DFT results

Crystal, System, Method, Remark, out-of-plane polarization at the film center normalized to the bulk value [%]
a shorted capacitor of polar (Pca21) HfO2 (001) between N-ended NbN(111) electrodes, "8 cation planes thick, rock-salt NbN strained to fit the film, abrupt single-domain model, polarization counted from cubic fluorite", r²SCAN+rVV10, not checked against measurements; an electrode reconstructed, 119